DFT results

cubic BiRhTe (P2<sub>1</sub>3, cubic), neutral V<sub>Bi</sub> defect by r2SCAN+rVV10 -> change in total cell magnetization due to one vacancy 0.00 Bohr magnetons
orthorhombic Ta<sub>4</sub>BeB<sub>3</sub> (Amm2, orthorhombic) by r2SCAN meta-GGA -> average volume per atom 12 Å³/atom
monoclinic lanthanum magnesium titanate (P2<sub>1</sub>/c, monoclinic) by r2SCAN meta-GGA -> reaction energy for sulfidation by H<sub>2</sub>S -0.10 eV per H₂S
orthorhombic La<sub>3</sub>AsN<sub>2</sub> (Pmmn, orthorhombic) by the study of doping limits (r2SCAN, against HSE06's band edges) -> p-type doping limit above the VBM 0.09 eV